DFT results

[r2SCAN meta-GGA] a Ga vacancy near the interface of Al2O3 on As-terminated In0.5Ga0.5As(001), 5.4 Å into the In0.5Ga0.5As from interface 1, the upper As-terminated (001) face of In0.5Ga0.5As against Al2O3, at a site bonded to 4 As (remark: one site in one model; one charge is only metastable; the defect moves or rebonds away from this site; not converged with the cell's size; the same calculation in HSE06 missed its lab check): trap energy E_T − E_V for the +1/0 transition, with respect to the In0.5Ga0.5As valence band = 0.57 eV
[HSE06 hybrid DFT] missing indium atom near the interface of In0.5Ga0.5As coherently grown on InP(001), 3.7 Å into the InP from interface 1, site bonded to 4 P (remark: one site in one model; one charge is only metastable; the defect moves or rebonds away from this site; this method missed its lab check): trap energy E_T − E_V for the +1/0 transition, with respect to the In0.5Ga0.5As valence band = 0.71 eV, E_C − E_t (+1/0, In0.5Ga0.5As) = -0.19 eV, trap energy E_T − E_V for the +1/0 transition, with respect to the InP valence band = 1.17 eV, E_C − E_t (+1/0, InP) = 0.15 eV, trap energy E_T − E_V for the +1/-3 transition, with respect to the In0.5Ga0.5As valence band = 0.59 eV, E_C − E_t (+1/-3, In0.5Ga0.5As) = -0.08 eV